Calculated properties

crystal	space group	theory	remark	B/G	longitudinal sound velocity [km/s]	transverse acoustic velocity [km/s]	mean sound velocity v_m [km/s]	Debye temperature θ_D [K]	theoretical minimum κ_L [W/(m K)]
Sr2NiAl4Ge2	I4/mmm, #139	r²SCAN	metallic, and in good metals electrons carry most of the heat	1.24	5.34	3.33	3.67	399	0.89
BiZrIrO6	P-31c, #163	r²SCAN	-	2.49	5.16	2.64	2.96	370	1.0
Ca2MgGe2O7	P-421m, #113	r²SCAN	-	4.40	5.51	2.30	2.60	324	0.98
AgZnPO4	I-4	r²SCAN	-	4.71	4.83	1.96	2.22	274	0.83
AuSeO3	P-1, #2	r2SCAN+rVV10	-	2.10	2.72	1.47	1.64	197	0.51
Sc3AsSe2	C2/m	r²SCAN	metallic, and in good metals electrons carry most of the heat	1.62	5.63	3.28	3.63	395	0.91
CsMoHP2O9	P21/c, #14	r²SCAN	-	1.81	3.31	1.87	2.08	248	0.63
Mg2PtGa8	P4/mmm	r²SCAN	metallic, and in good metals electrons carry most of the heat	5.65	3.55	1.34	1.52	174	0.51